hybrid DFT (HSE06) predicts that Ru3RhCo6 in P3m1, trigonal (+1.5% uniaxial strain along [1-100]) has a spin polarisation near the Fermi level of -14.12 % and a largest spin moment on one atom of 2.249 μB. HSE12 predicts that Hf2TaW6 in C2/m has a density of states within about 0.2 eV of the Fermi level of 0.582 states/eV per atom. rev-vdW-DF2 gives Nb2VSe4Te2 in P3m1, trigonal a density of states within about 0.2 eV of the Fermi level of 0.898 states/eV per atom, a spin polarisation near the Fermi level of 2.74 % and a largest spin moment on one atom of 0.811 μB. HSEsol gives NaGdSe2 in R-3m, rhombohedral a largest spin moment on one atom of 6.878 μB.